Computed values

Formula  Symmetry  Theory  Result
AgPtW  P4/nmm  vdW-DF3-opt1  density of electronic states g(E) within roughly 0.2 eV on either side of the Fermi level 0.416 states/eV per atom
WC-type TaC  -  OFR2  density of electronic states g(E) within roughly 0.2 eV on either side of the Fermi level 0.838 states/eV per atom; Fermi velocity averaged over the Fermi surface 3.651 10⁵ m/s